Compound, Case, Method, Remark, Result
tetragonal GeO2, "W_Ge center, spin state with total moment 0 μB for defect charge +2 and 1 μB for defect charge +1", HSE06, -, mass-weighted structural difference ΔQ = (Σ m_i ΔR_i²)^½ between charge states +2 and +1 1.20 amu^½ Å; ΔR_max between charge states +2 and +1 0.08 angstrom
"bare tetragonal SrTiO3(001), TiO2-ended", "ordered monolayer of the phosphonic acid C4H11O3P (R-PO(OH)2 → RPO3H* + H*, R = butyl, H* on a surface anion)", rev-vdW-DF2, "not checked against measurements; a small difference, which magnifies errors", "reaction energy ΔE_r per molecule inserted into the monolayer (from 2.20 to 3.30 molecules/nm², negative if downhill) -3.4 eV"
the first transition state in the aqueous cleavage of the Si-O bond of Si(OH)2F-OSiH3 (a cluster model of SiO2) by F⁻, "4 further explicit waters, etchant at 1 mol/L, associative path; at this point: Si-F forms", B3LYP-D4/C-PCM, -, Si(central)–O(leaving) bond length 1.632 angstrom; unsigned wavenumber of the imaginary mode 157 cm^-1; silicon–fluorine separation along the forming bond 2.328 angstrom; angle between the forming bond and the leaving-group bond 81 degrees
(101) face of α-cristobalite (SiO2) bearing 4.9 single silanols (≡Si–OH) per square nanometre, "reaction Zr-O-H* + GaMe3 → Zr-O-GaMe2* + CH4 (next cycle's ligand exchange; following O-H* + ZrCl4 → O-ZrCl3* + HCl and then O-ZrCl3* + H2O → O-ZrCl2(OH)* + HCl and then O-ZrCl2(OH)* + H2O → O-ZrCl(OH)2* + HCl and then O-ZrCl(OH)2* + H2O → O-Zr(OH)3* + HCl; the grafted Zr is bonded to one O and one OH of the surface), in-plane supercell area of 1.63 nm²", r2SCAN+rVV10, -, "E_HOMO (slab, vs. vacuum, before reaction) -7.67 eV; slab LUMO energy relative to vacuum before the reaction step -1.26 eV; surface-normal dipole of the simulation cell at the TS minus that of the surface before reaction (positive outwards) 0.01 e Å"
the reaction CH3CH2I* → C2H5* + I* on Mo(110) precovered with 3.6 PF3 per nm², 1.12 nm² cell, rev-vdW-DF2, this method missed its lab check on clean surfaces' barriers; any barrier to entering the layer is left out; further bonds break past the saddle, transition-state energy relative to the gas-phase reactant -1.60 eV
amorphous-phase GeSe2, one HF molecule, transition-state theory on r2SCAN+rVV10, "not checked against measurements; a learned potential made the glass; uncertain by an order of magnitude or more; a real film may be far more permeable; in some cells a lower path may be missing, or what the saddle joins is unconfirmed, or the top is approximate, as no saddle converged", "log10 permeability in mol/(m s Pa) at 200 °C (dilute-gas limit, median of 5 cells) -15.0; log10 permeability in mol/(m s Pa) at 400 °C (dilute-gas limit, median of 5 cells) -14.9"
reaction Si3H8* → SiH3SiH2SiH2* + H* on Si-terminated MnP-type RhSi(011) (axes b < a < c) precovered with 4.4 CH2CHCH2 per nm², in-plane cell area 1.58 nm², RPBE//rev-vdW-DF2, "a bond is so stretched that an adsorbate may be little more than its pieces; the layer rearranges into a higher form than its reference, and a lower one may exist", "E_a of the reverse step, with the products adsorbed apart as the reference 2.62 eV"
coherent epitaxial film of Al0.25Ga0.75N on the (0001) surface of GaN, Ga atom (bonded to 3 N at 1.95 to 2.00 Å; 1.9 Å from the defect's centre; 3.5 Å into the GaN from the interface at the Ga face (0001) of GaN) at an N vacancy (charge 0; spin moment 1 μB; 4.2 Å into the GaN from the interface at the Ga face (0001) of GaN) in a stack, r2SCAN ΔSCF on HSE06 geometries, atoms' shifts narrowly missed their lab check; one small model of the interface; the alloy is an ordered stand-in; the mean of any spin-split line, Ga 2p chemical shift relative to the same atom in the absence of the defect -0.25 eV